Q: What does r2SCAN+rVV10 give for an antimony adatom on rhodium (100) (remark: the program warned about an electronic state)?
A: The distance to the nearest Rh atom (at its lowest site) is 2.63 Å, the height above the clean surface's outermost atom (at its lowest site) is 1.82 Å, the Bader charge (at its lowest site) is 0.39 e and the magnitude of its Hirshfeld spin moment (at its lowest site) is 0.00 μB.